Co3 V1, (0001) film, approximately 14 Å thick, with Fe on the outermost Co sites; GGA-PBEsol (remark: doubtful); DOS within ~0.2 eV of EF: 1.085 states/eV per atom; near-EF spin polarization: -9.79 %; largest local spin magnetic moment μ_spin: 1.978 μ_B
Mg5ZnGe3O12 (P1); SevenNet-l3i5 (machine-learned potential); bulk modulus B: 99 GPa
Mn3Ga (P63/mmc), (10-10) surface, 8.8 Å film; GGA-PBEsol (remark: not the ground state; doubtful: the cells may be in different spin or electronic states, so their differences needn't come from the stated change); net magnetization: 0.07 μ_B/atom
Pb1 S1 Se1 Sn1 (R-3m), (10-10) surface plane, 6.0 Å slab; rSCAN (remark: doubtful: it includes the strain energy of another functional's geometry); surface energy γ: 0.31 J m⁻²
Lu1 Pb2 (I4/mmm), (100) surface plane, 11.5 Å slab; HSE; DOS within ~0.2 eV of EF: 0.712 states/eV per atom
C5 Hf6 (R-3m), Nb at the Hf position (Nb_Hf) (site 2 of 3), 1 of 18 replaced; r²SCAN; DOS within ~0.4 eV of EF: 0.377 states/eV per atom
SnTe (tin telluride) (Pnma), sheet, 1 monolayer; rVV10; cleaving energy: 0.48 J m⁻²
Sc2IrO6 (P42/mnm), neutral O vacancy (site 1 of 2), 36-atom cell, from the pure elements; HSE (remark: doubtful: it includes the strain energy of another functional's geometry); E_f: 1.60 eV
Ge3Si3N8 (Cc); HSE; calculated width of the largest electronic gap close to EF: 4.954 eV; calculated electronic gap between occupied and empty levels: 4.954 eV
Al5 As4 N1 (Cm), (010) surface plane, 3.8 Å slab; HSE; surface energy γ: 0.53 J m⁻²
glaserite-type K₃ErV₂O₈ (P-3m1); DD-RSH-CAM (remark: doubtful); calculated width of the largest electronic gap close to EF: 6.818 eV
In1 Mg2 Rh3 (Cmmm); LDA; DOS within ~0.2 eV of EF: 0.414 states/eV per atom
Cu4 Ga1 In1 Sc1 Ti1 (P4/mmm); PBEsol+DMFT; calculated VBM–CBM gap: 0.00 eV
Co3 Ru1 (P-6m2), (11-20) surface plane, 7.7 Å slab; LDA; DOS within ~0.2 eV of EF: 1.427 states/eV per atom; near-EF spin polarization: -32.11 %; largest local spin magnetic moment μ_spin: 1.784 μ_B
Sc4ZrCu (P4/mmm); r2SCAN+rVV10+SOC; DOS within ~0.4 eV of EF: 1.218 states/eV per atom
Cu3 Zn1 (C2/m), neutral vacancy on the Cu sublattice (V_Cu) (site 3 of 3), 32 atoms per supercell; vdW-DF-C09; DOS within ~0.4 eV of EF: 0.271 states/eV per atom